Computed values

r²SCAN predicts that LaS4Sc2 (Cmcm, No. 63) has an average volume per atom of 21 Å3/atom.
r²SCAN gives Fe4Sb2V9W3 (Imm2, No. 44) a B0 of 137 GPa.
r2SCAN+rVV10 predicts that IrOsS2SbTe (Pca21, No. 29) has a G-modulus of 107 GPa and a Young's modulus of elasticity of 264 GPa.
r2SCAN+rVV10 predicts that a HSi(0001) slab (P-3m1, No. 164) has a CBM depth below vacuum (semi-local functional) of 3.08 eV and a semilocal ionization energy of 5.30 eV.
r²SCAN predicts that AlBe2N5Si2 (P21, No. 4) has a G-modulus of 168 GPa and a Young's modulus of elasticity of 404 GPa.
r²SCAN gives AsBiO6Si (P312, No. 149) a B0 of 185 GPa.
r²SCAN gives Fe9Zn (R-3m, No. 166) a highest magnetic moment on any atom of 2.82 μB, a magnetization of 2.30 T, a modulus of the electron spin polarization P(EF) of 64 % and an energy of the lowest non-ferromagnetic order relative to the ferromagnetic state of 37 meV per magnetic atom.
PBEsol gives Cr5Si (Cmmm, No. 65) a formation energy per atom of -0.2 eV/atom.